Computed values

PBEsol run on α-cristobalite SiO2(101) with 4.9 single silanols per nm², band of the torsion of OH bonded to Hf (one mode per cell) at the reacting site before the step Hf-O-H* + SiH(NMe2)3 → Hf-O-SiH(NMe2)2* + HNMe2 (earlier: HfCl4 binds at O-H and loses Cl as HCl, then H2O replaces the grafted group's Cl with OH, releasing HCl (three times)), 1.6 nm² cell (remark: such values missed their lab check in r2SCAN+rVV10; less sure, as it couples to atoms that were held) finished: harmonic vibrational frequency = 419 cm⁻¹